First-principles data

Within PBEsol on rescaled r2SCAN geometries, a free-standing 0.66 nm thick (111) film of ZrN (space group Fm-3m) (5 atomic layers, both faces Zr-terminated) (remark: not checked against measurements) is found to have an excess energy with respect to bulk at 0 K with metallic zirconium as the reference for surplus atoms of 0.457 eV per atom and a surface energy per nominal area at 0 K (excess atoms referenced to Zr metal) of 2.04 J m⁻².
Within PBEsol on rescaled r2SCAN geometries, a free-standing 0.56 nm diameter [100] nanowire of NiAl (space group Pm-3m) (6 atoms per repeat, as Al3Ni3) (remark: not checked against measurements) is found to have a per-atom excess energy E$_{exc}$ vs. bulk (0 K) of 1.276 eV per atom and an excess energy per unit nominal surface area at 0 K of 2.44 J m⁻².
Within RPBE on rescaled r2SCAN geometries, a free-standing 3.08 nm thick (111) film of Ag (space group Fm-3m) (13 atomic layers) (remark: not checked against measurements) is found to have a per-atom excess energy E$_{exc}$ vs. bulk (0 K) of 0.040 eV per atom and an excess energy per unit nominal surface area at 0 K of 0.54 J m⁻².
Within r2SCAN meta-GGA, a free-standing (111) nanofilm (thickness 3.01 nm) of RhAl (space group Pm-3m, no. 221) (atomic layers: 35, termination: Al on both faces) (remark: not checked against measurements) is found to have an excess energy with respect to bulk at 0 K with metallic aluminum as the reference for surplus atoms of 0.087 eV per atom and a surface energy per nominal area at 0 K (excess atoms referenced to Al metal) of 1.59 J m⁻².
Within r2SCAN meta-GGA, a free-standing 0.43 nm diameter [100] nanowire of CoSi (space group P213) (6 atoms per repeat, as Co3Si3) (remark: not checked against measurements; partly reconstructed from the ideal cut; magnetic here, unlike the bulk, perhaps spuriously) is found to have a per-atom excess energy E$_{exc}$ vs. bulk (0 K) of 1.438 eV per atom and an excess energy per unit nominal surface area at 0 K of 2.34 J m⁻².
A free-standing (110) nanofilm (thickness 1.2 nm) of CoAl (space group Pm-3m, no. 221) (6 ML thick) was studied in r2SCAN on rescaled PBEsol geometries (remark: not checked against measurements), where its per-atom excess energy E$_{exc}$ vs. bulk (0 K) equals 0.286 eV per atom and its excess energy per unit nominal surface area at 0 K equals 2.44 J m⁻².
Within RPBE on rescaled r2SCAN geometries, a free-standing (111) nanofilm (thickness 4.04 nm) of NiSi$_2$ (space group Fm-3m, no. 225) (39 atomic planes, both surfaces ending in Si 0.78 Å above the adjacent Ni plane as cut) (remark: not checked against measurements) is found to have a per-atom excess energy E$_{exc}$ vs. bulk (0 K) of 0.037 eV per atom and an excess energy per unit nominal surface area at 0 K of 0.89 J m⁻².
Within RPBE on rescaled r2SCAN geometries, a free-standing (0001) nanofilm (thickness 1.43 nm) of MoP (space group P-6m2, no. 187) (atomic layers: 9, termination: Mo on both faces) (remark: not checked against measurements) is found to have an excess energy with respect to bulk at 0 K with metallic molybdenum as the reference for surplus atoms of 0.372 eV per atom and a surface energy per nominal area at 0 K (excess atoms referenced to Mo metal) of 2.92 J m⁻².